Computed values

| Crystal | Functional | Remark | Result |
|---|---|---|---|
| a single Cu adatom at an A step (with a square microfacet) of Os(0001) | DFT-PBEsol | the same calculation in r2SCAN+rVV10 missed its lab check on barriers | terrace hopping barrier, upper terrace 0.164 eV; edge-diffusion activation barrier at the lower step edge (hop mechanism) 0.682 eV; step-edge crossing barrier for a downward hop, referenced to the adatom at the upper edge 0.290 eV; saddle-point energy for hopping down the step relative to the terrace-diffusion saddle point 0.087 eV |
| a single Ti adatom at a close-packed step of fcc Co(100) | r²SCAN+rVV10 | this method missed its lab check on barriers | terrace hopping barrier, upper terrace 0.278 eV; edge-diffusion activation barrier at the lower step edge (hop mechanism) 0.118 eV; step-edge crossing barrier for a downward hop, referenced to the adatom at the upper edge 0.721 eV; saddle-point energy for hopping down the step relative to the terrace-diffusion saddle point 0.483 eV |
| isolated In(ads) at step B (triangular microfacet) of Pt(111) | r²SCAN+rVV10 | this method missed its lab check on barriers; the slab's magnetism may be an artefact | terrace hopping barrier, upper terrace 0.120 eV; edge-diffusion activation barrier at the lower step edge (hop mechanism) 0.277 eV; step-edge crossing barrier for a downward hop, referenced to the adatom at the upper edge 0.259 eV; saddle-point energy for hopping down the step relative to the terrace-diffusion saddle point 0.217 eV; push-out barrier for step descent, from the upper edge 0.764 eV; saddle-point energy for step descent by exchange relative to the terrace-diffusion saddle point 0.722 eV |
| single Mn adatom at an A step (with a square microfacet) of Ru(0001) | DFT-PBEsol | the same calculation in r2SCAN+rVV10 missed its lab check on barriers | terrace hopping barrier, upper terrace 0.186 eV; edge-diffusion activation barrier at the lower step edge (hop mechanism) 0.577 eV; step-edge crossing barrier for a downward hop, referenced to the adatom at the upper edge 0.509 eV; saddle-point energy for hopping down the step relative to the terrace-diffusion saddle point 0.533 eV; push-out barrier for step descent, from the upper edge 0.663 eV; saddle-point energy for step descent by exchange relative to the terrace-diffusion saddle point 0.688 eV |
| single Mg adatom at an A step (with a square microfacet) of Pd(111) | r²SCAN+rVV10 | this method missed its lab check on barriers; the slab's magnetism may be an artefact | terrace hopping barrier, upper terrace 0.079 eV; edge-diffusion activation barrier at the lower step edge (hop mechanism) 0.308 eV; step-edge crossing barrier for a downward hop, referenced to the adatom at the upper edge 0.553 eV; saddle-point energy for hopping down the step relative to the terrace-diffusion saddle point 0.598 eV; push-out barrier for step descent, from the upper edge 0.468 eV; saddle-point energy for step descent by exchange relative to the terrace-diffusion saddle point 0.513 eV |
| Sn adatom at a close-packed Au(100) step | r²SCAN+rVV10 | this method missed its lab check on barriers | terrace hopping barrier, upper terrace 0.746 eV; edge-diffusion activation barrier at the lower step edge (hop mechanism) 0.395 eV; step-edge crossing barrier for a downward hop, referenced to the adatom at the upper edge 0.917 eV; saddle-point energy for hopping down the step relative to the terrace-diffusion saddle point 0.164 eV; push-out barrier for step descent, from the upper edge 0.646 eV; saddle-point energy for step descent by exchange relative to the terrace-diffusion saddle point -0.107 eV |
| a single Ti adatom at a close-packed step of W(110) | r²SCAN+rVV10 | this method missed its lab check on barriers; the slab's magnetism may be an artefact | terrace hopping barrier, upper terrace 0.515 eV; edge-diffusion activation barrier at the lower step edge (hop mechanism) 0.589 eV; step-edge crossing barrier for a downward hop, referenced to the adatom at the upper edge 1.499 eV; saddle-point energy for hopping down the step relative to the terrace-diffusion saddle point 1.366 eV; push-out barrier for step descent, from the upper edge 1.846 eV; saddle-point energy for step descent by exchange relative to the terrace-diffusion saddle point 1.713 eV |
| single Fe adatom at an A step (with a square microfacet) of Ag(111) | DFT-PBEsol | the same calculation in r2SCAN+rVV10 missed its lab check on barriers | terrace hopping barrier, upper terrace 0.085 eV; edge-diffusion activation barrier at the lower step edge (hop mechanism) 0.418 eV; step-edge crossing barrier for a downward hop, referenced to the adatom at the upper edge 0.629 eV; saddle-point energy for hopping down the step relative to the terrace-diffusion saddle point 0.569 eV; push-out barrier for step descent, from the upper edge 0.210 eV; saddle-point energy for step descent by exchange relative to the terrace-diffusion saddle point 0.151 eV |
| In adatom at a close-packed Al(100) step | RPBE | the same calculation in r2SCAN+rVV10 missed its lab check on barriers | terrace hopping barrier, upper terrace 0.227 eV; edge-diffusion activation barrier at the lower step edge (hop mechanism) 0.113 eV; step-edge crossing barrier for a downward hop, referenced to the adatom at the upper edge 0.421 eV; saddle-point energy for hopping down the step relative to the terrace-diffusion saddle point 0.149 eV; push-out barrier for step descent, from the upper edge 0.774 eV; saddle-point energy for step descent by exchange relative to the terrace-diffusion saddle point 0.502 eV |
| a single Ag adatom at a B step (with a triangular microfacet) of Zr(0001) | RPBE | the same calculation in r2SCAN+rVV10 missed its lab check on barriers; the program warned about an electronic state; the slab's magnetism may be an artefact | terrace hopping barrier, upper terrace 0.056 eV; edge-diffusion activation barrier at the lower step edge (hop mechanism) 0.282 eV; step-edge crossing barrier for a downward hop, referenced to the adatom at the upper edge 0.514 eV; saddle-point energy for hopping down the step relative to the terrace-diffusion saddle point 0.512 eV; push-out barrier for step descent, from the upper edge 0.497 eV; saddle-point energy for step descent by exchange relative to the terrace-diffusion saddle point 0.495 eV |
| single Pt adatom at an A step (with a square microfacet) of Rh(111) | RPBE | the same calculation in r2SCAN+rVV10 missed its lab check on barriers | terrace hopping barrier, upper terrace 0.170 eV; edge-diffusion activation barrier at the lower step edge (hop mechanism) 0.600 eV; step-edge crossing barrier for a downward hop, referenced to the adatom at the upper edge 0.457 eV; saddle-point energy for hopping down the step relative to the terrace-diffusion saddle point 0.228 eV; push-out barrier for step descent, from the upper edge 0.485 eV; saddle-point energy for step descent by exchange relative to the terrace-diffusion saddle point 0.256 eV |
| Mo adatom at a close-packed Nb(110) step | r²SCAN+rVV10 | this method missed its lab check on barriers; the adatom is metastable, as it's lower once it enters or rearranges the surface; the slab's magnetism may be an artefact | terrace hopping barrier, upper terrace 0.372 eV; edge-diffusion activation barrier at the lower step edge (hop mechanism) 0.369 eV; step-edge crossing barrier for a downward hop, referenced to the adatom at the upper edge 1.654 eV; saddle-point energy for hopping down the step relative to the terrace-diffusion saddle point 1.055 eV; push-out barrier for step descent, from the upper edge 0.171 eV; saddle-point energy for step descent by exchange relative to the terrace-diffusion saddle point -0.428 eV |
| a single W adatom at a close-packed step of Ir(100) | RPBE | the same calculation in r2SCAN+rVV10 missed its lab check on barriers; the adatom is metastable, as it's lower once it enters or rearranges the surface | terrace hopping barrier, upper terrace 1.589 eV; edge-diffusion activation barrier at the lower step edge (hop mechanism) 1.186 eV; step-edge crossing barrier for a downward hop, referenced to the adatom at the upper edge 1.927 eV; saddle-point energy for hopping down the step relative to the terrace-diffusion saddle point 0.586 eV; push-out barrier for step descent, from the upper edge 1.023 eV; saddle-point energy for step descent by exchange relative to the terrace-diffusion saddle point -0.319 eV |
| a single In adatom at a B step (with a triangular microfacet) of Hf(0001) | RPBE | the same calculation in r2SCAN+rVV10 missed its lab check on barriers | terrace hopping barrier, upper terrace 0.183 eV; step-edge crossing barrier for a downward hop, referenced to the adatom at the upper edge 0.701 eV; saddle-point energy for hopping down the step relative to the terrace-diffusion saddle point 0.558 eV; push-out barrier for step descent, from the upper edge 0.464 eV; saddle-point energy for step descent by exchange relative to the terrace-diffusion saddle point 0.320 eV |